Calculated properties

rock-salt GaTe, cadmium incorporated on the gallium sublattice, site fraction 1/16
functional: DFT (LDA)
density of states within about 0.4 eV of the Fermi energy: 0.380 states/eV per atom

Al3Ni2 in I4/mmm
functional: hybrid DFT (HSE06)
calculated E_gap: 0.00 eV

AgAuCoSn2 in P3m1, neutral missing cobalt atom, relative to the pure elements, supercell of 30 atoms
functional: DFT (r2SCAN)
remark: doubtful
formation energy E_f: -1.11 eV

I4Li2Mg in Cmmm, neutral iodine on the magnesium site, periodic cell with 42 atoms
functional: MS-B86bl
total spin magnetic moment of the cell: 3.001 Bohr magnetons
highest spin magnetic moment among all atomic sites: 0.920 Bohr magnetons

IrMo3Pt2 in P2/m, (100) face, d_slab = 9.7 Å
functional: DFT (LDA)
WF: 5.16 eV

Li2MnO6Te in C2, (100) face, d_slab = 9.5 Å
functional: DFT-PBEsol
CBM depth below vacuum: 5.93 eV

Heusler ScPd2Sn in Fm-3m
functional: DFT-PBEsol
density of states within about 0.2 eV of the Fermi energy: 0.482 states/eV per atom
Fermi velocity averaged over the Fermi surface: 4.939 10⁵ m/s

CoNi2Si4V2 in I4mm
functional: DFT (r2SCAN)
second-order elastic constant C33: 281.4 GPa
second-order elastic constant C44: 53.13 GPa
polycrystalline Poisson's ratio ν (Hill average): 0.359
v_L (polycrystal): 6.875 km s⁻¹
isotropic aggregate V_S: 3.225 km s⁻¹
Debye temperature from elastic constants: 457.2 K